crystal; case; functional; remark; Bader charge of the Al atom [e]; total Bader charge of the ligands [e]; outward displacement of the Al atom [Å]; minimum Al-surface bond length [Å]; number of bonds still linking the Al atom to the surface
α-AlF3(01-12), six-coordinated site; top Al atom (originally bonded to 6 F) carrying 2 NH3, surface unit cell of 1.92 nm²; r²SCAN+rVV10; a state may be metastable; 2.60; 0.10; 1.40; 1.78; 3